Simulation summary

With DFT (PBEsol), we obtain for Bi2 O6 U1 (space group P-3m1, trigonal) (+1.5% (0001) biaxial strain) (remark: without LO-TO splitting) a maximum zone-center phonon frequency (no LO-TO splitting) of 637 1/cm.
With PET-OMat-S (machine-learned potential), we obtain for Al2 La1 O6 Y1 (space group Imm2, orthorhombic) (-1.6% [100] uniaxial strain) a V/N of 10.7 Å^3/atom.